{"compound": "SrPbMgMoO6", "space_group": "I-4", "method": "HSE06 hybrid DFT", "remark": "doubtful: it includes the strain energy of another functional's geometry", "formation energy referenced to the I4/m phases of Sr2MgMoO6 and Pb2MgMoO6 [meV atom⁻¹]": -1.079}